At the rev-vdW-DF2 level, CH3OH* on cod-precovered Ru(0001) (1.3 cod/nm²) (1.59 nm² cell, cod: 1,5-cyclooctadiene) shows a nearest-neighbour O_ads–Ru_surf distance of 2.30 Å, a C–H bond distance in the adsorbate of 1.10 Å, a C–O bond distance in the adsorbate of 1.45 Å and an O–H bond distance in the adsorbate of 0.99 Å.